First-principles data

Compound & Space group & Method & V/N [Å³ per atom] \\
\hline
Fe3CoNi4B4 & Amm2 & r²SCAN & 8.8 \\
HfZr4Ta2N7 & C2/m & GGA-PBE & 11.6 \\
Mg2InSn & Cmmm & GGA-PBE & 23.9 \\
Fe$_{4}$Ni & Fmmm & GGA-PBEsol & 10.8 \\
Zr3RuW2Si3 & Amm2 & GGA-PBE & 16.6 \\
Ti$_{4}$CN$_{3}$ & Pm$\bar{3}$m & GFN1-xTB (tight binding) & 9.4 \\
WTa$_2$CN$_2$ & Pm, No. 6 & GGA-PBEsol & 10.6 \\
AlIn$_{3}$N$_{4}$ & P3m1 & MACE-MPA-0 (machine-learned potential) & 14.7 \\